excess Cd atom dissolved in porous OSG (SiCOH) at two methyl groups per three Si, averaged over the lowest-energy site in each cell by r2SCAN meta-GGA (remark: not checked against measurements; the glass is a bond-switching model) => (2+/1+) thermodynamic transition level above the valence band edge 1.51 eV, (1+/0) thermodynamic transition level above the valence band edge 1.97 eV
magnesium oxide, niobium-on-magnesium substitution (Nb_Mg), M_tot = 1 μ_B at q = +2, M_tot = 2 μ_B at q = +1 by DD-r2SCAN => (2+/1+) thermodynamic transition level above the valence band edge 4.56 eV, (2+/1+) thermodynamic transition level below the conduction band edge 4.06 eV
B-tantala, cobalt-on-tantalum substitution (Co_Ta) by r2SCAN with HSE06 band edges (remark: less sure for a partly filled d or f shell; an unsure finite-size correction; the host's gap is unsure; this method missed its lab check) => (5+/3+) thermodynamic transition level above the valence band edge 0.83 eV, (5+/3+) thermodynamic transition level below the conduction band edge 3.91 eV
an adatom of O on free-standing monolayer SnO by r2SCAN+rVV10 with spin–orbit coupling (remark: the adatom has sunk in, nearly as a split interstitial; one charge is never the lowest in HSE06 (negative U); such values missed their lab check) => (0/1-) thermodynamic transition level above the valence band edge 2.39 eV, (0/1-) thermodynamic transition level below the conduction band edge 1.02 eV, defect level ε(0/-1) with respect to the vacuum level -3.47 eV
monoclinic zirconium dioxide [P2_1/c, No. 14], arsenic-on-zirconium substitution (As_Zr), M_tot = 1 μ_B at q = 0, M_tot = 0 μ_B at q = -1 by HSE06 hybrid DFT (remark: one charge is never the lowest (negative U)) => (0/1-) thermodynamic transition level above the valence band edge 1.82 eV, (0/1-) thermodynamic transition level below the conduction band edge 3.47 eV
tetragonal STO [I4/mcm, No. 140], osmium-on-titanium substitution (Os_Ti), M_tot = 2 μ_B at q = +2, M_tot = 3 μ_B at q = +1 by HSE06 hybrid DFT (remark: depends on the cell's size; may include a distortion of the host itself) => (2+/1+) thermodynamic transition level above the valence band edge 1.29 eV, (2+/1+) thermodynamic transition level below the conduction band edge 2.06 eV
zircon-type ZrSiO4, interstitial silver (Ag_i) by r2SCAN with HSE06 band edges (remark: a lower state may be missing; less sure for a partly filled d or f shell; the carriers may be the host's own; an unsure finite-size correction; the host's gap may be too narrow) => (3+/2+) thermodynamic transition level above the valence band edge 0.53 eV, (3+/2+) thermodynamic transition level below the conduction band edge 5.92 eV
HZO [P2_1, No. 4], rhenium-on-hafnium substitution (Re_Hf), ordered alloy by HSE06 hybrid DFT (remark: spin-orbit coupling matters here, and is left out; less sure for a partly filled d or f shell; the host's gap may be too narrow) => (0/1-) thermodynamic transition level above the valence band edge 4.36 eV, (0/1-) thermodynamic transition level below the conduction band edge 1.38 eV, (1-/3-) thermodynamic transition level above the valence band edge 4.78 eV, (1-/3-) thermodynamic transition level below the conduction band edge 0.95 eV
α-aluminum oxide, arsenic-on-oxygen substitution (As_O), M_tot = 1 μ_B at q = 0, M_tot = 0 μ_B at q = -1 by HSE06 hybrid DFT => (0/1-) thermodynamic transition level above the valence band edge 4.64 eV, (0/1-) thermodynamic transition level below the conduction band edge 3.48 eV
sinoite (disilicon dinitride oxide), defect pair of a boron-on-silicon substitution and oxygen on the nitrogen site (B_Si–O_N), most stable configuration of each charge state by HSEsol (remark: one charge would lose its carrier to a band; not checked against measurements) => (1+/0) thermodynamic transition level above the valence band edge -0.03 eV, pressure coefficient of ε(+1/0) − E_V 11 meV/GPa, ∂(E_CBM − ε(+1/0))/∂P 48 meV/GPa
GaAl7N8 [Cm, No. 8], platinum-on-gallium substitution (Pt_Ga), ordered alloy by DD-RSH-CAM (remark: spin-orbit coupling matters here, and is left out; less sure for a partly filled d or f shell) => (2+/1+) thermodynamic transition level above the valence band edge 0.96 eV, (2+/1+) thermodynamic transition level below the conduction band edge 5.03 eV, (1+/0) thermodynamic transition level above the valence band edge 1.89 eV, (1+/0) thermodynamic transition level below the conduction band edge 4.10 eV, (0/1-) thermodynamic transition level above the valence band edge 3.35 eV, (0/1-) thermodynamic transition level below the conduction band edge 2.64 eV
wurtzite cadmium sulphide, rhenium-on-cadmium substitution (Re_Cd) by r2SCAN+rVV10 with HSE06 band edges (remark: spin-orbit coupling matters here, and is left out; less sure for a partly filled d or f shell; an unsure finite-size correction) => (3+/2+) thermodynamic transition level above the valence band edge 0.48 eV, (3+/2+) thermodynamic transition level below the conduction band edge 1.74 eV
zincblende zinc sulphide, interstitial boron (B_i) by HSE06 hybrid DFT (remark: a lower state may be missing; the host's gap may be too narrow; this method missed its lab check) => (3+/1+) thermodynamic transition level above the valence band edge 1.39 eV, (3+/1+) thermodynamic transition level below the conduction band edge 1.98 eV, (1+/0) thermodynamic transition level above the valence band edge 2.22 eV, (1+/0) thermodynamic transition level below the conduction band edge 1.16 eV, (0/1-) thermodynamic transition level above the valence band edge 2.84 eV, (0/1-) thermodynamic transition level below the conduction band edge 0.54 eV
an extra Ni atom in amorphous Ta2O5, mean over cells' lowest sites by r2SCAN+rVV10 on r2SCAN geometries (remark: not checked against measurements; a learned potential made the glass) => (3+/2+) thermodynamic transition level above the valence band edge 0.58 eV, (2+/1+) thermodynamic transition level above the valence band edge 2.74 eV, (1+/0) thermodynamic transition level above the valence band edge 3.10 eV
substitutional defect Si_Se in an unsupported 1T-ZrSe2 sheet one monolayer thick by rev-vdW-DF2 (remark: depends on the cell's size; a carrier spreads over the cell; such values missed their lab check) => (0/2-) thermodynamic transition level above the valence band edge 0.72 eV, (0/2-) thermodynamic transition level below the conduction band edge -0.26 eV, defect level ε(0/-2) with respect to the vacuum level -5.04 eV
MgZnSe2 [P-4m2, No. 115], sodium-on-magnesium substitution (Na_Mg), ordered alloy by DD-RSH-CAM (remark: this method missed its lab check) => (1+/1-) thermodynamic transition level above the valence band edge 0.84 eV, (1+/1-) thermodynamic transition level below the conduction band edge 2.91 eV
zinc oxide, defect pair of a copper-on-zinc substitution and an oxygen vacancy (Cu_Zn–V_O), M_tot = 0 μ_B at q = +1, M_tot = 1 μ_B at q = 0 by DD-r2SCAN (remark: one charge is never the lowest (negative U)) => (1+/0) thermodynamic transition level above the valence band edge 2.54 eV, (1+/0) thermodynamic transition level below the conduction band edge 0.81 eV
aluminum nitride, defect pair of a germanium-on-aluminum substitution and a hafnium-on-aluminum substitution (Ge_Al–Hf_Al), most stable configuration of each charge state by DD-r2SCAN (remark: not checked against measurements) => (0/1-) thermodynamic transition level above the valence band edge 5.26 eV, pressure coefficient of ε(0/-1) − E_V 6 meV/GPa, ∂(E_CBM − ε(0/-1))/∂P 37 meV/GPa
Cl/2H-WS2 (adatom on a free-standing monolayer, ε_xx = ε_yy = +2%) by r2SCAN+rVV10 with spin–orbit coupling (remark: such values missed their lab check) => (1+/0) thermodynamic transition level above the valence band edge -0.07 eV, (1+/0) thermodynamic transition level below the conduction band edge 1.49 eV, defect level ε(+1/0) with respect to the vacuum level -5.86 eV, (0/1-) thermodynamic transition level above the valence band edge 0.94 eV, (0/1-) thermodynamic transition level below the conduction band edge 0.49 eV, defect level ε(0/-1) with respect to the vacuum level -4.86 eV
4H-SiC [P63mc], N on C's site next to S on C's site, in its lowest form at each charge by r2SCAN meta-GGA (remark: not checked against measurements) => (1+/0) thermodynamic transition level above the valence band edge 2.51 eV, pressure coefficient of ε(+1/0) − E_V 4 meV/GPa, ∂(E_CBM − ε(+1/0))/∂P -2 meV/GPa
rhombohedral LAO [R-3c, No. 167], gold-on-lanthanum substitution (Au_La) by DD-RSH-CAM (remark: spin-orbit coupling matters here, and is left out; less sure for a partly filled d or f shell; r2SCAN misplaces the host's 4f levels; a lower state may be missing; the host's gap may be too wide) => (1+/0) thermodynamic transition level above the valence band edge 1.28 eV, (1+/0) thermodynamic transition level below the conduction band edge 5.14 eV, (0/2-) thermodynamic transition level above the valence band edge 2.22 eV, (0/2-) thermodynamic transition level below the conduction band edge 4.20 eV
α-quartz silica, defect pair of a phosphorus-on-silicon substitution and a phosphorus-on-silicon substitution (P_Si–P_Si), M_tot = 0 μ_B at q = +2, M_tot = 1 μ_B at q = +1 by HISS (remark: one charge is never the lowest (negative U); the pair isn't bound at some charges; this method missed its lab check) => (2+/1+) thermodynamic transition level above the valence band edge 5.61 eV, (2+/1+) thermodynamic transition level below the conduction band edge 3.37 eV
m-hafnia, defect pair of a carbon-on-oxygen substitution and a sulfur-on-oxygen substitution (C_O–S_O), most stable configuration of each charge state by HSE06 hybrid DFT (remark: its two charges lie on unlike sites or axes; not checked against measurements) => (1+/0) thermodynamic transition level above the valence band edge 3.05 eV, pressure coefficient of ε(+1/0) − E_V 2 meV/GPa, ∂(E_CBM − ε(+1/0))/∂P -2 meV/GPa
MgZn7Se8 [F-43m, No. 216], arsenic-on-magnesium substitution (As_Mg), ordered alloy by r2SCAN with HSE06 band edges (remark: the host's gap may be too narrow) => (1+/0) thermodynamic transition level above the valence band edge 1.86 eV, (1+/0) thermodynamic transition level below the conduction band edge 0.64 eV, (0/1-) thermodynamic transition level above the valence band edge 2.25 eV, (0/1-) thermodynamic transition level below the conduction band edge 0.25 eV
gallium nitride, defect pair of a manganese-on-gallium substitution and a nitrogen vacancy (Mn_Ga–V_N), most stable configuration of each charge state by HSE06 hybrid DFT (remark: not checked against measurements) => (0/1-) thermodynamic transition level above the valence band edge 3.10 eV, pressure coefficient of ε(0/-1) − E_V -8 meV/GPa, ∂(E_CBM − ε(0/-1))/∂P 46 meV/GPa
O at an interstitial site in amorphous Ga-Zn oxide (Ga:Zn = 1:1 at. ratio), site-averaged by r2SCAN meta-GGA (remark: a learned potential made the glass; not checked against measurements, and a related check on crystals missed) => (0/2-) thermodynamic transition level above the valence band edge 0.48 eV
substitutional Zn on the Sn site adjacent to a S vacancy in freestanding single-layer 1T-SnS2 by HSE06 hybrid DFT (remark: one charge is never the lowest in HSE06 (negative U); such values missed their lab check) => (1+/0) thermodynamic transition level above the valence band edge 0.34 eV, (1+/0) thermodynamic transition level below the conduction band edge 2.18 eV, defect level ε(+1/0) with respect to the vacuum level -7.10 eV
low-density a-SiO2 with one extra Rh atom, averaged over the lowest-energy site in each cell by HSE06 on r2SCAN geometries (remark: not checked against measurements; the glass is a bond-switching model) => (2+/1+) thermodynamic transition level above the valence band edge 1.33 eV, (1+/0) thermodynamic transition level above the valence band edge 4.27 eV, (0/1-) thermodynamic transition level above the valence band edge 5.70 eV
gamma-indium monoselenide, interstitial platinum (Pt_i) by r2SCAN+rVV10 with HSE06 band edges (remark: a lower state may be missing; spin-orbit coupling matters here, and is left out; less sure for a partly filled d or f shell; a charge may not be stable) => (1+/0) thermodynamic transition level above the valence band edge 0.00 eV, (1+/0) thermodynamic transition level below the conduction band edge 1.15 eV
CuAu-I ordered InGaAs2, defect pair of a silicon-on-indium substitution and an indium vacancy (Si_In–V_In), chemically ordered alloy, most stable configuration at every charge state by HSE06 hybrid DFT (remark: the spin is unsure; not checked against measurements) => (0/1-) thermodynamic transition level above the valence band edge 0.19 eV, pressure coefficient of ε(0/-1) − E_V -39 meV/GPa, ∂(E_CBM − ε(0/-1))/∂P 143 meV/GPa
cubic Y2O3 [Ia-3], Ge on Y's site next to Si on Y's site, in its lowest form at each charge by r2SCAN meta-GGA (remark: its two charges lie on unlike sites or axes; not checked against measurements) => (0/2-) thermodynamic transition level above the valence band edge 4.17 eV, pressure coefficient of ε(0/-2) − E_V 41 meV/GPa, ∂(E_CBM − ε(0/-2))/∂P -14 meV/GPa
alpha-quartz germania [P3_121, No. 152], cadmium-on-germanium substitution (Cd_Ge) by r2SCAN with HSE06 band edges (remark: not converged with the cell's size; the host's gap may be too narrow; the carriers probably lie mostly on the host's atoms) => (3+/2+) thermodynamic transition level above the valence band edge 1.21 eV, (3+/2+) thermodynamic transition level below the conduction band edge 4.28 eV